Simulation summary

At the LC-ωPBE-D3(BJ)/SMD//B3LYP-D4 with no outer waters level, the aqueous conversion of [Cd(SO4)(H2O)5] (octahedral, singlet, ligand bound by 1 sulfuryl O) to [Cd(SO4)(H2O)4] (trigonal bipyramidal, singlet, ligand bound by 1 sulfuryl O) (balanced by liquid water; ligand, in any protonation state: sulfate) (remark: not checked against measurements) shows a standard-state Gibbs free energy change (25 °C) of 10.1 kJ mol⁻¹.
At the PBE0-D3(BJ)/SMD//B3LYP-D4 with no outer waters level, the aqueous conversion of [In(C2O4)3]³⁻ (distorted octahedral, singlet, ligand bound by 6 carboxyl O) to [In(C2O4)3(H2O)]³⁻ (capped trigonal prismatic, singlet, ligand bound by 6 carboxyl O) (balanced by liquid water; ligand, in any protonation state: oxalate) (remark: not checked against measurements) shows a standard-state Gibbs free energy change (25 °C) of 26.9 kJ mol⁻¹.
According to ωB97M-V/SMD//B3LYP-D4 with 12 explicit outer waters and a learned potential's vibrations, the aqueous conversion of [Pb(NH3)2(H2O)2]²⁺ (seesaw, singlet) to [Pb(NH3)2(H2O)3]²⁺ (square pyramidal, singlet) (balanced with H2O(l)) (remark: not checked against measurements; unsure by about 10 kJ/mol) has a standard-state Gibbs free energy change (25 °C) of 3.0 kJ mol⁻¹.
According to LC-ωPBE-D3(BJ)/SMD//B3LYP-D4 with no outer waters, the aqueous conversion of [Zr(CH4N2O)(OH)4(H2O)] (distorted octahedral, singlet, ligand bound by 1 carbonyl O) to [Zr(CH4N2O)(OH)4] (trigonal bipyramidal, singlet, ligand bound by 1 carbonyl O) (balanced by liquid water; ligand, in any protonation state: urea) (remark: not checked against measurements) has a standard-state Gibbs free energy change (25 °C) of 5.9 kJ mol⁻¹.
At the PBE0-D3(BJ)/SMD//B3LYP-D4 with no outer waters level, the aqueous conversion of [MoO(O2)2(OH)]⁻ (roughly pentagonal pyramidal, singlet, ligand bound by 4 O) to [MoO(O2)2(OH)(H2O)]⁻ (pentagonal bipyramidal, singlet, ligand bound by 4 O) (balanced by liquid water; ligand, in any protonation state: peroxide) (remark: not checked against measurements) shows a standard-state Gibbs free energy change (25 °C) of 12.0 kJ mol⁻¹.
According to r2SCAN-D4/SMD//B3LYP-D4 with no outer waters, the aqueous conversion of [B(C4H4O6)(OH)] (trigonal planar, singlet, ligand bound by 2 alcohol O, protonated at carboxyl O ×2) to [B(C4H5O6)(OH)2] (trigonal planar, singlet, ligand bound by 1 alcohol O, protonated at alcohol O and carboxyl O ×2) (balanced by liquid water; ligand, in any protonation state: L-tartrate) (remark: not checked against measurements) has a standard-state Gibbs free energy change (25 °C) of 4.8 kJ mol⁻¹.
At the PBE0-D3(BJ)/SMD//B3LYP-D4 with no outer waters level, the aqueous conversion of [Cu(C7H4O3)(H2O)4] (octahedral, doublet, ligand bound by 1 carboxyl O and 1 phenolic O) to [Cu(C7H4O3)(H2O)3] (square pyramidal, doublet, ligand bound by 1 carboxyl O and 1 phenolic O) (balanced by liquid water; ligand, in any protonation state: salicylate) (remark: not checked against measurements) shows a standard-state Gibbs free energy change (25 °C) of -7.8 kJ mol⁻¹.
At the PBE0-D3(BJ)/SMD//B3LYP-D4 with no outer waters level, the aqueous-phase transformation of the distorted octahedral complex [ZrCl(OH)3(H2O)2] into the trigonal bipyramidal complex [ZrCl(OH)3(H2O)] (both singlets) (balanced with H2O(l)) (remark: not checked against measurements) shows a standard-state Gibbs free energy change (25 °C) of 20.9 kJ mol⁻¹.
At the LC-ωPBE-D3(BJ)/SMD//B3LYP-D4 with no outer waters level, the aqueous conversion of [Ga(H2P2O7)(H2O)4]⁺ (octahedral, singlet, ligand bound by 2 phosphoryl O, protonated at phosphoryl O ×2) to [Ga(H2P2O7)(H2O)5]⁺ (octahedral, singlet, ligand bound by 1 phosphoryl O, protonated at phosphoryl O ×2) (balanced by liquid water; ligand, in any protonation state: pyrophosphate) (remark: not checked against measurements) shows a standard-state Gibbs free energy change (25 °C) of 14.4 kJ mol⁻¹.
At the PBE0-D3(BJ)/SMD//B3LYP-D4 with no outer waters level, the aqueous conversion of [Zr(C2H4NO2)(OH)3(H2O)] (distorted octahedral, singlet, ligand bound by 1 O on N and 1 carbonyl O, protonated at amide N) to [Zr(C2H4NO2)(OH)3] (trigonal bipyramidal, singlet, ligand bound by 1 O on N and 1 carbonyl O, protonated at amide N) (balanced by liquid water; ligand, in any protonation state: acetohydroxamate) (remark: not checked against measurements) shows a standard-state Gibbs free energy change (25 °C) of 9.3 kJ mol⁻¹.
At the r2SCAN-D4/SMD//B3LYP-D4 with no outer waters level, the aqueous conversion of [Zn(NO3)(H2O)5]⁺ (octahedral, singlet, ligand bound by 1 O) to [Zn(NO3)(H2O)4]⁺ (octahedral, singlet, ligand bound by 2 O) (balanced by liquid water; ligand, in any protonation state: nitrate) (remark: not checked against measurements) shows a standard-state Gibbs free energy change (25 °C) of -2.1 kJ mol⁻¹.
At the PBE0-D3(BJ)/SMD//B3LYP-D4 with no outer waters level, the aqueous conversion of [Co(C4H3O6)(H2O)3]⁻ (octahedral, quartet, ligand bound by 1 alcohol O, 1 alcohol OH and 1 carboxyl O, protonated at coordinated alcohol O) to [Co(C4H4O6)(OH)(H2O)4]⁻ (octahedral, quartet, ligand bound by 1 carboxyl O, protonated at alcohol O ×2) (balanced by liquid water; ligand, in any protonation state: L-tartrate) (remark: not checked against measurements) shows a standard-state Gibbs free energy change (25 °C) of 17.6 kJ mol⁻¹.
At the PBE0-D3(BJ)/SMD//B3LYP-D4 with no outer waters level, the aqueous conversion of [Ge(C2H3O2)(C2H4O2)(OH)3] (trigonal bipyramidal, singlet, ligand bound by 2 carboxyl O, protonated at carboxyl O) to [Ge(C2H3O2)2(OH)2(H2O)2] (octahedral, singlet, ligand bound by 2 carboxyl O) (balanced by liquid water; ligand, in any protonation state: acetate) (remark: not checked against measurements) shows a standard-state Gibbs free energy change (25 °C) of 30.9 kJ mol⁻¹.
At the r2SCAN-D4/SMD//B3LYP-D4 with no outer waters level, the aqueous conversion of [Sb(HPO4)(OH)2(H2O)]⁻ (seesaw, singlet, ligand bound by 1 phosphoryl O, protonated at phosphoryl O) to [Sb(HPO4)(OH)2]⁻ (trigonal pyramidal, singlet, ligand bound by 1 phosphoryl O, protonated at phosphoryl O) (balanced by liquid water; ligand, in any protonation state: phosphate) (remark: not checked against measurements) shows a standard-state Gibbs free energy change (25 °C) of -2.2 kJ mol⁻¹.
At the LC-ωPBE-D3(BJ)/SMD//B3LYP-D4 with no outer waters level, the aqueous conversion of [Ru(SO4)2(H2O)4]⁻ (octahedral, doublet, ligand bound by 2 sulfuryl O) to [Ru(SO4)2(H2O)3]⁻ (octahedral, doublet, ligand bound by 3 sulfuryl O) (balanced by liquid water; ligand, in any protonation state: sulfate) (remark: not checked against measurements) shows a standard-state Gibbs free energy change (25 °C) of 15.7 kJ mol⁻¹.
At the r2SCAN-D4/SMD//B3LYP-D4 with no outer waters level, the aqueous conversion of [Mn(HO2)(OH)(H2O)4] (octahedral, sextet, ligand bound by 1 O, protonated at O) to [Mn(H2O2)(OH)2(H2O)3] (octahedral, sextet, ligand bound by 1 OH, protonated at O and coordinated O) (balanced by liquid water; ligand, in any protonation state: peroxide) (remark: not checked against measurements) shows a standard-state Gibbs free energy change (25 °C) of -3.1 kJ mol⁻¹.
According to PBE0-D3(BJ)/SMD//B3LYP-D4 with no outer waters, the aqueous conversion of [La(C4H4O6)(H2O)7]⁺ (capped square antiprismatic, singlet, ligand bound by 2 carboxyl O, protonated at alcohol O ×2) to [La(C4H4O6)(H2O)6]⁺ (dodecahedral, singlet, ligand bound by 2 carboxyl O, protonated at alcohol O ×2) (balanced by liquid water; ligand, in any protonation state: L-tartrate) (remark: not checked against measurements) has a standard-state Gibbs free energy change (25 °C) of -9.5 kJ mol⁻¹.
According to r2SCAN-D4/SMD//B3LYP-D4 with no outer waters, the aqueous conversion of [Ca(C2O4)(H2O)6] (dodecahedral, singlet, ligand bound by 2 carboxyl O) to [Ca(C2O4)(H2O)4] (octahedral, singlet, ligand bound by 2 carboxyl O) (balanced by liquid water; ligand, in any protonation state: oxalate) (remark: not checked against measurements) has a standard-state Gibbs free energy change (25 °C) of 4.9 kJ mol⁻¹.
According to PBE0-D3(BJ)/SMD//B3LYP-D4 with no outer waters, the aqueous conversion of [In(C3H6NO3)(H2O)4]²⁺ (octahedral, singlet, ligand bound by 1 amine N and 1 carboxyl O, protonated at alcohol O) to [In(C3H6NO3)(H2O)5]²⁺ (capped octahedral, singlet, ligand bound by 1 amine N and 1 carboxyl O, protonated at alcohol O) (balanced by liquid water; ligand, in any protonation state: L-serinate) (remark: not checked against measurements) has a standard-state Gibbs free energy change (25 °C) of 31.0 kJ mol⁻¹.
According to LC-ωPBE-D3(BJ)/SMD//B3LYP-D4 with no outer waters, the aqueous conversion of [Fe(C3H2O4)(H2O)4]⁺ (octahedral, sextet, ligand bound by 2 carboxyl O) to [Fe(C3H3O4)(OH)(H2O)3]⁺ (octahedral, sextet, ligand bound by 2 carboxyl O, protonated at carboxyl O) (balanced by liquid water; ligand, in any protonation state: malonate) (remark: not checked against measurements) has a standard-state Gibbs free energy change (25 °C) of 18.8 kJ mol⁻¹.
At the r2SCAN-D4/SMD//B3LYP-D4 with no outer waters level, the aqueous conversion of [Ni(SO4)(H2O)5] (octahedral, triplet, ligand bound by 1 sulfuryl O) to [Ni(SO4)(H2O)4] (octahedral, triplet, ligand bound by 2 sulfuryl O) (balanced by liquid water; ligand, in any protonation state: sulfate) (remark: not checked against measurements) shows a standard-state Gibbs free energy change (25 °C) of 15.6 kJ mol⁻¹.
At the LC-ωPBE-D3(BJ)/SMD//B3LYP-D4 with no outer waters level, the aqueous conversion of [Hg(NO3)(H2O)5]⁺ (octahedral, singlet, ligand bound by 1 O) to [Hg(NO3)(H2O)3]⁺ (trigonal bipyramidal, singlet, ligand bound by 2 O) (balanced by liquid water; ligand, in any protonation state: nitrate) (remark: not checked against measurements) shows a standard-state Gibbs free energy change (25 °C) of -9.0 kJ mol⁻¹.
At the ωB97M-V/SMD//B3LYP-D4 with no outer waters level, the aqueous conversion of [Hf(HO2)2(OH)2(H2O)2] (distorted pentagonal bipyramidal, singlet, ligand bound by 2 O and 1 OH, protonated at O and coordinated O) to [Hf(HO2)(O2)(OH)(H2O)2] (pentagonal bipyramidal, singlet, ligand bound by 3 O and 1 OH, protonated at coordinated O) (balanced by liquid water; ligand, in any protonation state: peroxide) (remark: not checked against measurements) shows a standard-state Gibbs free energy change (25 °C) of -9.8 kJ mol⁻¹.
According to ωB97M-V/SMD//B3LYP-D4 with 12 explicit outer waters and a learned potential's vibrations, the aqueous conversion of [Ni(C2H3O3)(H2O)4]⁺ (octahedral, triplet, ligand bound by 1 alcohol OH and 1 carboxyl O, protonated at coordinated alcohol O) to [Ni(C2H3O3)(H2O)5]⁺ (octahedral, triplet, ligand bound by 1 carboxyl O, protonated at alcohol O) (balanced by liquid water; ligand, in any protonation state: glycolate) (remark: not checked against measurements; unsure by about 10 kJ/mol) has a standard-state Gibbs free energy change (25 °C) of 17.0 kJ mol⁻¹.
At the r2SCAN-D4/SMD//B3LYP-D4 with no outer waters level, the aqueous conversion of [Ni(SO3)(H2O)5] (octahedral, triplet, ligand bound by 1 O) to [Ni(SO3)(H2O)4] (octahedral, triplet, ligand bound by 2 O) (balanced by liquid water; ligand, in any protonation state: sulfite) (remark: not checked against measurements) shows a standard-state Gibbs free energy change (25 °C) of 8.5 kJ mol⁻¹.
According to ωB97M-V/SMD//B3LYP-D4 with no outer waters, the aqueous conversion of [MoO2(C4H4O6)(OH)(H2O)]⁻ (distorted octahedral, singlet, ligand bound by 1 alcohol O and 1 carboxyl O, protonated at alcohol O and carboxyl O) to [MoO2(C4H4O6)(OH)]⁻ (square pyramidal, singlet, ligand bound by 1 alcohol O and 1 carboxyl O, protonated at alcohol O and carboxyl O) (balanced by liquid water; ligand, in any protonation state: L-tartrate) (remark: not checked against measurements) has a standard-state Gibbs free energy change (25 °C) of -6.6 kJ mol⁻¹.
At the LC-ωPBE-D3(BJ)/SMD//B3LYP-D4 with no outer waters level, the aqueous conversion of [MoO2(H2PO4)(OH)(H2O)2] (distorted octahedral, singlet, ligand bound by 1 phosphoryl O, protonated at phosphoryl O ×2) to [MoO2(H2PO4)(OH)(H2O)] (octahedral, singlet, ligand bound by 2 phosphoryl O, protonated at phosphoryl O ×2) (balanced by liquid water; ligand, in any protonation state: phosphate) (remark: not checked against measurements) shows a standard-state Gibbs free energy change (25 °C) of 1.2 kJ mol⁻¹.
At the LC-ωPBE-D3(BJ)/SMD//B3LYP-D4 with no outer waters level, the aqueous conversion of [Bi(C6H5N3)(H2O)8]³⁺ (tricapped trigonal prismatic, singlet, ligand bound by 1 ring N, protonated at ring N) to [Bi(C6H5N3)(H2O)7]³⁺ (square antiprismatic, singlet, ligand bound by 1 ring N, protonated at ring N) (balanced by liquid water; ligand, in any protonation state: benzotriazole) (remark: not checked against measurements) shows a standard-state Gibbs free energy change (25 °C) of -10.2 kJ mol⁻¹.
At the ωB97M-V/SMD//B3LYP-D4 with no outer waters level, the aqueous conversion of [La(C2O4)(H2O)7]⁺ (capped square antiprismatic, singlet, ligand bound by 2 carboxyl O) to [La(C2O4)(H2O)8]⁺ (tricapped trigonal prismatic, singlet, ligand bound by 1 carboxyl O) (balanced by liquid water; ligand, in any protonation state: oxalate) (remark: not checked against measurements) shows a standard-state Gibbs free energy change (25 °C) of 30.8 kJ mol⁻¹.
At the ωB97M-V/SMD//B3LYP-D4 with no outer waters level, the aqueous conversion of [Ru(C6H4O2)(H2O)4] (octahedral, singlet, ligand bound by 2 phenolic O) to [Ru(C6H5O2)(OH)(H2O)4] (octahedral, singlet, ligand bound by 1 phenolic O, protonated at phenolic O) (balanced by liquid water; ligand, in any protonation state: catecholate) (remark: not checked against measurements) shows a standard-state Gibbs free energy change (25 °C) of 30.5 kJ mol⁻¹.
According to ωB97M-V/SMD//B3LYP-D4 with no outer waters, the aqueous conversion of [BiF(OH)(H2O)3]⁺ (distorted square pyramidal, singlet) to [BiF(OH)(H2O)2]⁺ (seesaw, singlet) (balanced with H2O(l)) (remark: not checked against measurements) has a standard-state Gibbs free energy change (25 °C) of 1.9 kJ mol⁻¹.
At the r2SCAN-D4/SMD//B3LYP-D4 with no outer waters level, the aqueous conversion of [Mg(C2H3O2)(H2O)5]⁺ (octahedral, singlet, ligand bound by 1 carboxyl O) to [Mg(C2H3O2)(H2O)4]⁺ (octahedral, singlet, ligand bound by 2 carboxyl O) (balanced by liquid water; ligand, in any protonation state: acetate) (remark: not checked against measurements) shows a standard-state Gibbs free energy change (25 °C) of 9.1 kJ mol⁻¹.